rev-vdW-DF2 run on transfer of one oxygen atom from adsorbed MoO2(NH) to the Mo/N-terminated β-Mo2N(001) surface to leave adsorbed MoO(NH) (remark: this method missed its lab check; the saddle has no imaginary mode on a rigid slab) finished: activation barrier from the adsorbed reactant = 0.93 eV
r2SCAN run on low-density amorphous structure of InGaZnO4 at 5.53 grams per cubic centimetre, O atom (bonded to 2 Ga and 1 Zn at 1.84 to 2.02 Å), defect-free, quenched sample 7 (remark: such values missed their lab check; a learned potential made the glass) finished: quadrupole coupling C_Q of ¹⁷O = 4.07 MHz, field-gradient asymmetry η = 0.69
HSE06 on r²SCAN geometries run on indium gallium oxide (amorphous, 1 In per 1 Ga), O atom (bonded to 3 In and 1 Ga; to 2 In and 1 Ga without the defect; 3.07 Å from the defect) at an O vacancy holding one H (charge +1; as H on metal; the missing O was bonded to 1 In and 2 Ga; nearest metals Ga at 1.8 Å, Ga at 2.2 Å, In at 2.5 Å, Ga at 2.8 Å and In at 3.6 Å) (remark: such values missed their lab check; a learned potential made the glass) finished: quadrupole coupling C_Q of ¹⁷O = 3.52 MHz
LAK on r²SCAN geometries run on 4H-SiC (P63mc) with Bi on 6.25% of the Si sites (3.0×10²¹ cm⁻³), periodic array of neutral dopants, site beside 4 C (quasi-cubic), at the undoped r2SCAN lattice, site symmetry 3m, no spin-orbit coupling (remark: not checked against measurements; another form is close in energy, and other methods may prefer it; its carriers are neither clearly free nor bound) finished: mean energy of the Bi s level in the conduction band (above the valence band edge) = 3.25 eV, bottom of the Bi s level in the conduction band (above the valence band edge) = 2.01 eV, top of the Bi s level in the conduction band (above the valence band edge) = 3.71 eV, filling of the Bi s level in the conduction band = 37 %, share on Bi of the Bi s level in the conduction band = 34 %
transition-state theory on r²SCAN+rVV10 run on (0001) face of beta-Si3N4 carrying 6.0 NH2 and 6.0 NH groups per square nanometer, etch step (*N)SiF3 + H2(g) → *NH + SiHF3(g) (H2 breaking the last Si-N back bond; once the site has reacted with 2 HF; the site also has a dative bond), 1.50 nm² cell (remark: this method missed its lab check on barriers; the reference surface relaxed to a lower form) finished: log10 of the rate of crossing the barrier in s⁻¹ (from the gas at 1 Torr, per free site, 25 °C) = -28.1, log10 of the rate of crossing the barrier in s⁻¹ (from the gas at 1 Torr, per free site, 250 °C) = -14.6, log10 of the rate of crossing the barrier in s⁻¹ (from the gas at 1 Torr, per free site, 600 °C) = -7.4
HSE06//r²SCAN+rVV10 run on Cu/MgO(100) (single adatom, bare surface) (remark: the same calculation in r2SCAN+rVV10 missed its lab check on barriers) finished: hopping diffusion barrier in the easiest direction = 0.480 eV
r²SCAN-D4//PBE0-D3(BJ) run on gas-phase reaction V(OEt)4 → V(OH)(OEt)3 + C2H4 (remark: not checked against measurements) finished: reaction enthalpy at 298 K = 73.5 kJ/mol
binary-encounter-Bethe (BEB) theory on Hartree-Fock orbitals with an ωB97M-V threshold run on gaseous NMe2Pr, name: N,N-dimethylpropylamine (remark: not checked against measurements) finished: electron energy at the peak of the ionization cross section = 76 eV
r²SCAN+rVV10 run on o-ZrO2:Ge (Pca2₁, 6.25% of cations) with the dopants filling successive neighbouring cation planes stacked along [010], stress-free, Zr30Ge2O64 cell, uniform polarization reversal with oxygen crossing the cation planes, through Pbcm finished: volume per cation site (at the transition state) = 32.79 Å³, calculated band gap (at the transition state) = 3.62 eV
ωB97M-V//PBE0-D3(BJ) run on gas-phase reaction GeH3(iBu) → GeH2 + isobutane (remark: not checked against measurements) finished: reaction enthalpy at 298 K = 124.3 kJ/mol, Gibbs energy of reaction at 298 K and 1 bar = 82 kJ/mol, Gibbs energy of reaction at 500 K and 1 bar = 52 kJ/mol, Gibbs energy of reaction at 700 K and 1 bar = 24 kJ/mol
ωB97M-V//ωB97X-D3(BJ) run on electron-impact fragmentation of AgCl(C2H4) gas into the anion AgCl⁻ and the cation C2H4⁺ (remark: not checked against measurements) finished: thermochemical threshold energy at 0 K = 9.88 eV
scalar-relativistic r²SCAN run on two-atom system of uncharged Ne and Ir in free space, lowest electronic state found, head-on collision, by centre-of-mass energy (remark: not checked against measurements; lacks spin-orbit coupling, which matters here) finished: distance of closest approach (at 1 eV) = 2.019 Å, distance of closest approach (at 3 eV) = 1.742 Å, distance of closest approach (at 10 eV) = 1.454 Å, distance of closest approach (at 30 eV) = 1.218 Å, distance of closest approach (at 100 eV) = 0.962 Å
LAK with a full core hole on r²SCAN geometries run on a-In–Ga–Zn–O with cation ratio In:Ga:Zn = 2:2:1, O atom (neighbours Ga at 1.84 Å (which has 4 O), Ga at 1.90 Å (5 O), In at 2.34 Å (6 O)), defect-free, quenched sample 1, 1 eV broadening, energy scale calibrated to ZnO's measured peak (remark: such values missed their lab check; a learned potential made the glass) finished: onset of the O K-edge absorption (where the cross-section reaches 0.25 Mb) = 532.33 eV, centroid of the O K-edge absorption (over 528 to 548 eV) = 538.23 eV, peak energy of the O K-edge absorption (1st of 2 peaks) = 534.1 eV, peak energy of the O K-edge absorption (2nd of 2 peaks) = 536.7 eV
PBEsol run on otherwise clean Si(001)-2×1, band of the Ge-H stretch of GeH bonded to three Si (one mode per cell) at the reacting site before the step Cl* + H* → HCl(g) (at the two atoms of one dimer (Si-Cl and Ge-H)), 2.4 nm² cell finished: harmonic wavenumber = 2015 cm-1
HSE06-D3(BJ)//r²SCAN+rVV10 run on α-quartz SiO2(0001) with a geminal silanol density of 9.7 nm⁻², etch step (*O)SiF3 + NH3(g) → *OH + SiF3(NH2)(g) (NH3 breaking the last Si-O back bond; once the site has reacted with 1 HF), 1.44 nm² cell (remark: r2SCAN+rVV10 missed its lab check on barriers; a better way to the gas may need less; a higher saddle may lie on the way) finished: overall barrier (largest rise from any state to a later one, desorption included) = 1.57 eV
r²SCAN+rVV10 run on TiN(100) (clean surface), inhibitor layer of butanethiol (bound by BuSH → C4H9S* + ½ H2), 1.78 nm² cell (remark: this method missed its lab check on layers' densities and losses) finished: reaction energy per added molecule (from 0 to 0.6 per nm²) = -1.57 eV, reaction energy per added molecule (from 0.6 to 1.1 per nm²) = -1.62 eV, reaction energy per added molecule (from 1.1 to 1.7 per nm²) = -1.61 eV, reaction energy per added molecule (from 1.7 to 2.2 per nm²) = -1.77 eV, reaction energy per added molecule (from 2.2 to 3.4 per nm²) = -1.41 eV, reaction energy per added molecule (from 3.4 to 3.9 per nm²) = -1.05 eV